DFT results

| Formula | System | Functional | Remark | Electric quadrupole interaction constant C_Q(⁶⁷Zn) [MHz] | Asymmetry ηQ of the quadrupole coupling tensor |
|---|---|---|---|---|---|
| InGaZnO₄ quenched into the amorphous state at 3 K ps⁻¹ | Zn atom (bonded to 4 O at 1.97 to 2.02 Å), defect-free quenched configuration #4 | DFT (r2SCAN) | such values missed their lab check; a learned potential made the glass | 24.7 | 0.60 |